r²SCAN predicts that LaPdAu3 (space group P21/m, #11) has an average volume of lanthanum atoms by Bader partitioning of 20.6 Å³, an average volume of palladium atoms by Bader partitioning of 19.1 Å³ and an average volume of gold atoms by Bader partitioning of 21.4 Å³.
r²SCAN gives Ta2NiAl (space group P4mm, #99) an average volume of tantalum atoms by Bader partitioning of 17.5 Å³, an average volume of nickel atoms by Bader partitioning of 16.4 Å³ and an average volume of aluminum atoms by Bader partitioning of 8.9 Å³.
r2SCAN+rVV10 gives Ca5GeSb2 (space group Pnma, #62) an electron density-of-states effective mass of 0.82 mₑ, a 300 K effective density of conduction-band states N_C of 1.9e+19 per cm³, an energy separation to the next conduction band of 0.15 eV, a hole effective mass m_p* of 0.64 mₑ, a density-of-states mass m_d* for holes of 1.1 mₑ and an effective density of states at the valence band edge at 300 K of 2.9e+19 per cm³.
r²SCAN gives Cs2U3RuO12 (space group R-3m, #166) a Cs 5p orbital occupancy per atom of 5.9, a normalized first moment of the occupied Cs 5p projected density of states about the VBM of -8.11 eV, a U 6d orbital occupancy per atom of 1.7, a normalized first moment of the occupied U 6d projected density of states about the VBM of -4.62 eV, a U 5f orbital occupancy per atom of 2.5 and a normalized first moment of the occupied U 5f projected density of states about the VBM of -3.30 eV.
r2SCAN+U predicts that LiTiP2O7 (space group P21, #4) has a paramagnetic Curie–Weiss temperature of -0.14 K.
r2SCAN+rVV10 gives AuAsSe (space group P21/c, #14) a calculated minimum direct band gap with spin-orbit coupling of 0.94 eV.
r2SCAN+rVV10 predicts that C5H11NO5 (space group Cc, #9) has an energy separation ΔE to the next valence band of 0.00 eV.
r²SCAN gives Cs3Ga2F9 (space group P63/mmc, #194) a main component V_zz of the EFG tensor at Ga of 2.84 ×10²¹ V/m², a η of the EFG at Ga of 0.00, a magnitude of e²qQ/h at the Ga site of 11.7 MHz and a highest NQR transition frequency for Ga of 5.87 MHz.